First-principles data

Ge(100)-(2×1) slab with one OH at the same end of every dimer in a row and one H at the opposite end, surface Ge atom (bonded to 3 Ge, and to I of the adsorbate; 1.7 Å below the adsorbate-free surface's top heavy atom) beside reacted SiH2I2 (split into H3IO2Si (with H2O2 from the slab, with no bond to the surface), H (on Ge) and I (on Ge)), surface concentration Γ = 0.78 nm⁻²
functional: r2SCAN on r2SCAN+rVV10 geometries
remark: other products may be lower
Ge Bader charge (ground state): 0.22 e
net Bader charge of the core-ionized germanium atom, core-hole charge included: -0.09 e